Computed values

| Compound | Symmetry | System | Theory | Remark | Result |
|---|---|---|---|---|---|
| AuIn3 | - | (100) film, about 10 Å thick, with Ag for the outermost In | LDA | doubtful: the cells may differ in a second way, such as a distortion that only some of them made, so their differences needn't come from the stated change | density of states within about 0.2 eV of the Fermi level 0.505 states/eV per atom |
| PtZn3 | - | (100) film, about 8 Å thick | r²SCAN | doubtful | density of states within about 0.2 eV of the Fermi level 0.237 states/eV per atom |
| tetragonal Fe₄RuZr₅ | P4/mmm | (101) surface plane, 6.2 Å thick film | GGA-PBEsol | - | density of states within about 0.2 eV of the Fermi level 1.068 states/eV per atom; spin polarisation near the Fermi level -20.86 %; largest spin moment on one atom 2.520 μB |
| orthorhombic ReMoSe₄ | Pmmn | freestanding sheet, 4 ML | rVV10 | - | density of states within about 0.2 eV of the Fermi level 0.486 states/eV per atom |
| monoclinic Nb₂PtSe₆ | C2/m | - | BEEF-vdW | - | density of states within about 0.2 eV of the Fermi level 0.203 states/eV per atom |
| cubic SnPdAuAg | F4̄3m | (110) surface plane, 9.2 Å thick film | HISS | doubtful | density of states within about 0.2 eV of the Fermi level 0.228 states/eV per atom |
| ZrRhCuIn | - | (110) film, about 9 Å thick, with Ag for the outermost Cu | LDA | - | density of states within about 0.2 eV of the Fermi level 0.732 states/eV per atom |
| Heusler InAu₂Gd | - | - | r²SCAN | - | density of states within about 0.2 eV of the Fermi level 0.386 states/eV per atom; mean Fermi velocity 8.948 10⁵ m/s; spin polarisation near the Fermi level -21.74 %; largest spin moment on one atom 6.825 μB |
| tetragonal ScYAs | P4/nmm | (101) surface plane, 10.8 Å thick film | HSE | - | density of states within about 0.2 eV of the Fermi level 0.736 states/eV per atom |
| hexagonal Ga₃NiSc₃Ge₂ | P6̄2m | - | HSEsol | - | density of states within about 0.2 eV of the Fermi level 0.399 states/eV per atom |
| trigonal Rh₂Ir₇ | P3̄1m | (112̄0) surface plane, 7.0 Å thick film | vdW-DF2 | doubtful | density of states within about 0.2 eV of the Fermi level 1.388 states/eV per atom |
| trigonal Al₆AgNiPt₂ | P3m1 | (112̄0) surface plane, 6.3 Å thick film | SOGGA | - | density of states within about 0.2 eV of the Fermi level 0.402 states/eV per atom |
| tetragonal Zn₂AgPt₂ | P4/mbm | (100) surface plane, 3.7 Å thick film | r²SCAN+SOC | - | density of states within about 0.2 eV of the Fermi level 0.384 states/eV per atom |
| hexagonal GaScMg | P6₃/mmc | (101̄0) surface plane, 8.2 Å thick film | optB88-vdW | - | density of states within about 0.2 eV of the Fermi level 1.089 states/eV per atom |
| RhTi | - | film with its surfaces parallel to the (001) planes, approximately 8 Å thick | HSE | - | density of states within about 0.2 eV of the Fermi level 0.477 states/eV per atom |
| orthorhombic SnCa₂Ba | Cmcm | (001) surface plane, 4.5 Å thick film | GGA-PBEsol | - | density of states within about 0.2 eV of the Fermi level 1.202 states/eV per atom |
| cubic ZnCuRhHf | F4̄3m | (110) surface plane, 10.9 Å thick film | r²SCAN | - | density of states within about 0.2 eV of the Fermi level 0.645 states/eV per atom |
| Ni3Ti-type Pt₃Ti | - | (0001) surface plane, 4.5 Å thick film | optB86b-vdW | - | density of states within about 0.2 eV of the Fermi level 1.230 states/eV per atom |
| rhombohedral AgTi₃S₆ | R3̄ | (112̄0) surface plane, 11.7 Å thick film | r²SCAN+D3(BJ)-ATM | - | density of states within about 0.2 eV of the Fermi level 0.387 states/eV per atom |
| Hf3PtCu2Zn3 | P-62m | - | GGA-PBEsol | - | density of states within about 0.2 eV of the Fermi level 0.802 states/eV per atom; shear modulus (Hill average) 57.06 GPa; Young's modulus (Hill average) 151.9 GPa; elastic constant C11 235.3 GPa; elastic constant C12 95.69 GPa; elastic constant C13 133.4 GPa |
| Ir3CoSi2 | Pmc21 | (110) surface, 10.4 Å film | r²SCAN | - | density of states within about 0.2 eV of the Fermi level 0.485 states/eV per atom; spin polarisation near the Fermi level 1.51 %; largest spin moment on one atom 1.684 μB |
| AlSnS2 | I4/mcm | (100) surface, 7.8 Å film | r²SCAN | - | density of states within about 0.2 eV of the Fermi level 0.323 states/eV per atom |
| orthorhombic In₄Pd₂YLa | Amm2 | - | r²SCAN | - | density of states within about 0.2 eV of the Fermi level 0.570 states/eV per atom |
| Mn₂YGeSi | - | film with its surfaces parallel to the (100) planes, approximately 8 Å thick, with Cr on the outermost Mn sites | AM05 | - | density of states within about 0.2 eV of the Fermi level 0.635 states/eV per atom; spin polarisation near the Fermi level -25.24 %; largest spin moment on one atom 3.036 μB |
| GaAg₂BaGe | - | film with its surfaces parallel to the (100) planes, approximately 9 Å thick, indexed in the ordered unit cell, with Au on the outermost Ag sites | GGA-PBEsol | doubtful | density of states within about 0.2 eV of the Fermi level 0.548 states/eV per atom |
| TaNb2Mo3 | Cmm2 | (100) surface, 9.6 Å film | GGA-PBEsol | - | density of states within about 0.2 eV of the Fermi level 1.123 states/eV per atom |
| rhombohedral Pt₆Y₂P | R3̄m | - | r²SCAN+SOC | - | density of states within about 0.2 eV of the Fermi level 0.323 states/eV per atom |
| tetragonal Nb₂TaO₆ | P4₂/mnm | (101) surface plane, 8.6 Å thick film | GGA-PBEsol | - | density of states within about 0.2 eV of the Fermi level 0.400 states/eV per atom |
| rhombohedral Sn₂HfSe₆ | R3̄ | - | rVV10 | doubtful: it relaxed to a cell whose proportions differ from the given one's by over 8% | density of states within about 0.2 eV of the Fermi level 0.290 states/eV per atom |
| tetragonal SnIn₂Ag₂ | P4/mbm | - | GGA-PBEsol | doubtful | density of states within about 0.2 eV of the Fermi level 0.455 states/eV per atom |
| rhombohedral AgPdPtB | R3m | (112̄0) surface plane, 9.2 Å thick film | r²SCAN+SOC | - | density of states within about 0.2 eV of the Fermi level 0.308 states/eV per atom |
| hexagonal CuAuPt₂ | P6₃/mmc | (112̄0) surface plane, 6.9 Å thick film | vdW-DF-cx | doubtful | density of states within about 0.2 eV of the Fermi level 0.615 states/eV per atom |